GdPd3 in Pm-3m, #221
functional: DFT-PBE
bulk modulus: 122 GPa

Rb2BeCo2S4 in P42/nnm, #134
functional: DFT-r2SCAN
formation energy: -0.97 eV/atom